crystal; space group; functional; remark; formation energy [eV per atom]
Zn2CdMg2Se5; I-4m2, tetragonal; MS-PBEl; -; -0.89
Ga2RhIn3; Immm, orthorhombic; PBEsol; -; -0.16
InGa5PBi5; P3m1, trigonal; PET-MAD-S 1.6 (machine-learned potential); -; -0.02
ThZnBr6; C2/m, monoclinic; r²SCAN+rVV10; doubtful: it includes the strain energy of another functional's geometry; -1.75
ScRhAg2; I4/mmm; r2SCAN; -; -0.42
Pd5PtCu2; I4/mmm; PET-OMat-S (machine-learned potential); -; -0.08
Al7As5Sb2; I-4m2, tetragonal; PBEsol; -; -0.32
LiHf2N3; P-3m1; r2SCAN; -; -1.83
Ti6TeSe3; Amm2, orthorhombic; SCAN; doubtful: it includes the strain energy of another functional's geometry; -0.91
Hg2Ca3P4; C2/m, monoclinic; rVV10; doubtful: it includes the strain energy of another functional's geometry; -0.67
GaBNAs; Pmc21, orthorhombic; HSE06; -; -0.18
Ca4GaP; P4/mmm; PBEsol; -; -0.62
Sn3S3Se2Te; R3, rhombohedral; optB88-vdW; -; -0.32
CuAg5; P-3m1, trigonal; optPBE-vdW; -; 0.04
RhPtHf4; P4/mmm, tetragonal; HSE06; doubtful: it includes the strain energy of another functional's geometry; -0.76
CdMg5O6; P2/m, monoclinic; PBEsol; -; -2.49